- Nb2C (P-3m1), dilute Ge solute: DFT-r2SCAN heat of solution of Ge on Nb's site 2.47 eV, heat of solution of Ge on Nb's site at saturation 3.65 eV, change of volume by one atom of Ge on Nb's site -0.5 Å³, binding energy of Ge on Nb's site with a vacancy 1.55 eV